Crystal	Space group	Case	Method	WF [eV]
Mg8In3	C2/m	(100) surface, 9.6 Å film	r²SCAN	3.7
CaScTiPt2 (100)	I-4m2, tetragonal	10.9 Å thick	HISS	3.3
In2AlN3 (11-20)	P-3m1, trigonal	7.9 Å thick	PBEsol	4.5
Mg3Rh2NiIn3	P-62m	(10-10) surface, 19.6 Å film	PBEsol	4.2
ScNiP (100)	Pnma, orthorhombic	6.3 Å thick	r²SCAN	4.5
Pd6AuZn2	-	slab model of the (010) surface, approximately 11 Å in thickness, {001}-oriented in the parent tetragonal frame, platinum in place of the outermost palladium	HSE06	5.6
SrHfPd2	P4/mmm	(110) surface, 9.6 Å film	HSE06	2.9
WMo2Cr (110)	P4mm, tetragonal	4.3 Å thick	r²SCAN	4.5